Zr3Pt12Al (P4/mmm) / DFT-r2SCAN / density of states at the Fermi level with spin-orbit coupling 0.28 per eV per atom / cohesive energy with SOC 6.12 eV atom⁻¹
TcAcPO (P4/nmm) / DFT-r2SCAN / density of states at the Fermi level with spin-orbit coupling 0.50 per eV per atom
barium hafnium phosphide (BaHfP2) (R-3m) / DFT-r2SCAN / density of states at the Fermi level with spin-orbit coupling 0.12 per eV per atom
indium hafnium sulfide (InHf5S8) (C2/m) / DFT-r2SCAN / density of states at the Fermi level with spin-orbit coupling 0.51 per eV per atom